Computed values

Formula  Space group  System  Method  Remark  Result
•Ga≡N3 defect near the Si3N4/GaN(1-100) interface  -  0.7 Å into the GaN from interface 1, total charge 0, reaction: Ga• + H2 → Ga-H + H  RPBE  one path at one site in one model; a doubtful saddle; no saddle lies above both ends; not checked against measurements  ΔE‡ (forward) 1.28 eV
conversion of adsorbed CH2CHCH2 and adsorbed oxygen into adsorbed CH2CCH2 and adsorbed OH on Ru(0001)  -  -  rev-vdW-DF2  not checked against measurements  surface reaction energy ΔE, each adsorbate in its own cell 0.62 eV
amorphous InGaZnO4 (a-InGaZnO4)  -  O atom (bonded to 3 In; 3.40 Å from the defect) at interstitial H (charge +1; as a hydroxyl; nearest metals Zn at 2.4 Å, In at 2.7 Å, In at 2.9 Å, Zn at 2.9 Å and In at 2.9 Å)  r2SCAN  not checked against measurements; a learned potential made the glass; includes a lasting rearrangement of the glass; without the cell's charged background, about 0.2 eV higher per unit of positive charge; with the core hole its sign may differ  O 1s binding energy shift without final-state effects, relative to the O average in the defect-free film -0.14 eV; change in the atom's initial-state O 1s binding energy on introducing the defect 0.10 eV
ligand-loss step (cyclo[C(CHCH3)CHCHCHCH])Ir(COD)(ad) → cyclo[C(CHCH3)CHCHCHCH](ad) + Ir(COD)(ad) on the (211) facet of Ir  -  cod: 1,5-cyclooctadiene  r2SCAN+rVV10//rev-vdW-DF2  the same calculation in rev-vdW-DF2 missed its lab check; the barrier may be far too high, as the path may not begin at the reactant's lowest pose  Ea from the adsorbed reactant 0.67 eV
the gas-phase dissociative ionization e⁻ + SnH3(SiMe3) → SnH2(SiMe3)⁺ + H + 2 e⁻  -  -  ωB97M-V//ωB97X-D3(BJ)  not checked against measurements  thermochemical threshold at 0 K 9.70 eV
C14 Laves phase KPb2  -  r2SCAN structure  HSE06  -  Sharvin conductance per unit area through the (0001) plane 0.302 ×10¹⁵ S/m²; Sharvin conductance per unit area through the (10-10) plane 0.317 ×10¹⁵ S/m²; Sharvin conductance per unit area through the (11-20) plane 0.337 ×10¹⁵ S/m²; Sharvin conductance per unit area through the (10-11) plane 0.338 ×10¹⁵ S/m²
isolated neutral K–Cr atom pair  -  lowest electronic state found, relative to the separate atoms  scalar-relativistic Hartree-Fock  not checked against measurements  interatomic potential energy U(r) at r = 1.1 Å 57.71 eV; interatomic potential energy U(r) at r = 1.2 Å 40.34 eV; interatomic potential energy U(r) at r = 1.3 Å 28.55 eV; interatomic potential energy U(r) at r = 1.4 Å 20.37 eV; interatomic potential energy U(r) at r = 1.5 Å 14.61 eV; interatomic potential energy U(r) at r = 1.6 Å 10.56 eV
Mn solute at the Σ5 (210)[001] STGB in bcc Mo  -  substituting for Mo, 1.13 solute atoms per nm²  PBEsol  the functionals differ on the solute's moment  Mn dopant magnetic moment 0.61 μB
the gas-phase dissociative ionization e⁻ + Fe(CO)4(PH3) → Fe(CO)4 + PH3⁺ + 2 e⁻  -  -  PBE0-D3(BJ)//ωB97X-D3(BJ)  not checked against measurements; the double hybrid and the other functionals disagree; a ground state's spin is unsure  thermochemical threshold at 0 K 11.03 eV
Al (aluminium)  Fm-3m, cubic  freestanding 2.3-nm-thick (111)-oriented thin film, 10 atomic layers  RPBE on rescaled r2SCAN geometries  -  N(EF) 0.389 states/(eV atom)
amorphous In-Zn mixed oxide with a molar In-to-Zn ratio of 5:1  -  O atom (bonded to 3 In and 1 Zn; 2.66 Å from the defect) at an O vacancy holding two H (charge +2; as one H on metal and a hydroxyl; the missing O was bonded to 3 In; nearest metals In at 2.1 Å, In at 2.1 Å, In at 2.3 Å, In at 3.4 Å and In at 3.6 Å)  r2SCAN  not checked against measurements; a learned potential made the glass; includes a lasting rearrangement of the glass; without the cell's charged background, about 0.2 eV higher per unit of positive charge; with the core hole its sign may differ  O 1s binding energy shift without final-state effects, relative to the O average in the defect-free film 0.70 eV; change in the atom's initial-state O 1s binding energy on introducing the defect 0.39 eV
Ti adatom defect in free-standing monolayer WSe2 (2H phase)  -  -  r2SCAN+rVV10  the same atoms are lower as another defect; not checked against measurements  neutral defect formation energy (hcp titanium reference) 3.32 eV
aqueous etch step in which the Si-O bond of the Ga-silicate cluster Si(OH)3-OGa(OH)2(H2O) is acid-hydrolyzed with H3O⁺  -  3 further explicit waters, etchant at 1 mol/L, associative path  ωB97M-V/SMD//B3LYP-D4  this method missed its lab check; in ωB97M-V/SMD it lies below a neighboring minimum, so is no barrier from that side; includes the metal's uptake of water; the metal may hold too few waters; forms with a further bridge, which can be much lower, were left out  G(TS1) − G(separated reactants) for Si–O formation at 25 °C 46.6 kJ/mol
3-atom Rh cluster on bare bixbyite In2O3(111)  -  lowest form found, including any reaction with the surface  PBEsol  the same calculation in r2SCAN+rVV10 missed its lab check; it reacts with the surface, and a lower structure may well be missing  energy gain per atom on clustering of isolated adatoms (positive if clustering is favourable) 0.97 eV; E_form per atom (vs. bulk metal) 1.96 eV; average binding energy per atom of the supported cluster, free-atom reference (positive = bound) 4.72 eV
vacancy-compensated Mg-doped HfO2 (monoclinic, P21/c) with 9.38% Mg on cation sites and 4.69% vacancies on O sites  -  stress-free, one quasi-random Hf29Mg3O61 cell  PBEsol  -  mean static relative permittivity at constant strain 17.1; lowest principal low-frequency permittivity at constant strain, electronic plus ionic 14.9; intermediate principal low-frequency dielectric constant at constant strain, ionic plus electronic 17.8; largest eigenvalue of the static dielectric tensor at fixed strain 18.5
HfCl4 adsorbed on fluorinated MgO(111), with 13.1 bridging F per nm²  -  coverage 1.09 per nm², intact  ωB97M-V//r2SCAN+rVV10  not checked against measurements  adsorption energy E_ads (negative = exothermic) -0.40 eV
detachment of one carbon atom from a C4* star to form CCC* and C* on Mo3Si(110) with Si termination  -  star-C4: three bare carbon atoms around a fourth  optB88-vdW//rev-vdW-DF2  not checked against measurements; the surface itself rearranges  surface reaction energy ΔE, each adsorbate in its own cell -0.37 eV
HfO2  Pca21  interstitial Cr, in the growth that favours it most, with chemical potentials relative to the elements of 0 eV for Cr  r2SCAN with HSE06 band edges  a lower state may be missing; not checked against measurements  formation energy at the VBM for charge state +3 -6.73 eV; formation energy at the VBM for charge state +2 -3.06 eV; formation energy at the VBM for charge state +1 0.83 eV; formation energy at the VBM for charge state 0 5.59 eV; defect formation energy with EF halfway between the VBM and CBM 2.39 eV
gaseous InF3⁺  -  doublet, cation of: indium trifluoride  ωB97X-D3(BJ)  -  shortest central atom–ligand distance d(In–F) 1.855 Å; longest center-to-ligand In–F distance 1.995 Å; F-In-F bond angle (min.) 60 degrees; largest F–In–F bond angle 151 degrees
gas-phase DEA channel TaCl5(thf) + e⁻ → Cl⁻ + TaCl4(thf)  -  thf: tetrahydrofuran  r2SCAN-D4//ωB97X-D3(BJ)  not checked against measurements  thermochemical threshold at 0 K 0.31 eV
CCHCC on the Al/Co-terminated (110) surface of CoAl  -  -  optB88-vdW//rev-vdW-DF2  the same calculation in rev-vdW-DF2 missed its lab check  formation energy (reference species: CH4(g), H2(g)) 5.49 eV
AsRh2  Fm-3m, cubic  -  PBEsol  not checked against measurements  e-ph coupling constant 0.158; transport EPC constant λtr 0.156; ω_log 17.1 meV
BCl3 adsorbed on bare Si0.5Ge0.5(100), with buckled dimers (p(2×2))  -  coverage 0.82 per nm², intact  r2SCAN+rVV10  one random arrangement of the alloy; at best metastable, as a reacted form is lower in r2SCAN+rVV10  nearest nonbonded approach of adsorbate B to surface Ge 3.26 Å; largest change in B-Cl bond length on adsorption 0.018 Å
amorphous In-Zn mixed oxide with a molar In-to-Zn ratio of 1:5  -  In atom (bonded to 5 O at 2.04 to 2.60 Å), defect-free, quenched sample 1  r2SCAN  such values missed their lab check, which had only other elements; a learned potential made the glass  C_Q (e²qQ/h) of ¹¹⁵In 284 MHz; η (EFG) 0.31
monoclinic gallium sesquioxide  -  S-O pair (S_O–O_i), charge 0, on the O site with 3 Ga at 1.84 to 1.94 Å, atom: O with 1 S at 1.55 Å and 2 Ga at 1.97 Å, part of the defect  PBEsol ΔSCF on r2SCAN geometries  such values missed their lab check  O 1s XPS chemical shift vs. the mean of all oxygen sites in the defect-free crystal 0.65 eV
exchange reaction Si(CH3)3(N(CH3)2) (g) + Zn(C2H5)2 (g) → Si(CH2CH3)(CH3)2(N(CH3)2) (g) + Zn(C2H5)(CH3) (g)  -  -  transition-state theory with Eckart tunneling on PBE0-D3(BJ)//ωB97X-D3(BJ)  not checked against measurements  decadic logarithm of the reaction rate constant in cm³ per molecule per second at 100 °C in the high-pressure limit -39.2; decadic logarithm of the reaction rate constant in cm³ per molecule per second at 200 °C in the high-pressure limit -34.6; decadic logarithm of the reaction rate constant in cm³ per molecule per second at 300 °C in the high-pressure limit -31.6; decadic logarithm of the reaction rate constant in cm³ per molecule per second at 400 °C in the high-pressure limit -29.5
parallel-stacked bilayer BN (Ab Bc registry)  -  sites lettered from the bottom, anions in capitals, in an applied vertical field D/ε0, positive upward, atoms held fixed, steps are vacuum above minus below, without the applied field's own drop  rev-vdW-DF2  not checked against measurements  potential step at an applied field of -2 V/nm -705.2 mV; potential step at an applied field of -1 V/nm -285.9 mV; potential step at an applied field of -0.4 V/nm -34.4 mV; potential step at an applied field of 0 V/nm 133.5 mV; potential step at an applied field of 0.4 V/nm 301.3 mV; potential step at an applied field of 1 V/nm 553.1 mV
substitutional K on the Ta site in amorphous Ta4N5  -  mean over sites  PBEsol on r2SCAN geometries  not checked against measurements; a learned potential made the glass; some hops differ from the host atom's; only 1 site gave a value; sites were chosen for an easy hop of the host's atom  energy gained on bringing a Ta vacancy from far away to a neighbouring site -0.56 eV; activation energy offset from tantalum self-diffusion by vacancy hopping (migration energy difference minus vacancy binding energy) 2.41 eV
gas-phase dissociation WOCl4(NHMe2) → WOCl3(NHMe2) + Cl  -  -  PBE0-D3(BJ)//ωB97X-D3(BJ)  not checked against measurements  ΔE_diss(0 K) 2.34 eV
gaseous CHFCl⁻  -  singlet, anion of: chlorofluoromethyl radical  ωB97X-D3(BJ)  -  C-H internuclear distance 1.110 Å; C-F internuclear distance 1.436 Å; C-Cl internuclear distance 1.960 Å; angle Cl-C-F 102 degrees; angle Cl-C-H 95 degrees; angle F-C-H 101 degrees
α-Al2O3  R-3c  Mg on Al's site next to interstitial H, charge +1, spin 1/2, about C1 symmetry, nucleus: Mg with 6 O at 1.89 to 2.22 Å, part of the defect, 3.34 Å from the atom with the most spin  HSE06  this charge is never the stable one; the isotropic part lacks core polarization  smallest-magnitude principal value of the ²⁵Mg hyperfine tensor 0.16 MHz; ²⁵Mg A-tensor eigenvalue ranked second by absolute value -0.17 MHz; largest-magnitude ²⁵Mg A-tensor eigenvalue 0.17 MHz
reaction 27/2 Mo3Si(s) + Mo((CH3)3CN)2(N(CH3)2)2(g) → 7/2 Mo5Si3(s) + Si3N4(s) + 12 Mo2C(s) + 15 H2(g)  -  -  RPBE//rev-vdW-DF2  this method missed its lab check, putting depositions too far uphill  electronic contribution to the reaction energy 0.75 eV; free energy of reaction, ΔGr, at 200 °C and a partial pressure of 1 bar for each gas -10.21 eV; free energy of reaction, ΔGr, at 300 °C and a partial pressure of 1 bar for each gas -11.78 eV; free energy of reaction, ΔGr, at 400 °C and a partial pressure of 1 bar for each gas -13.39 eV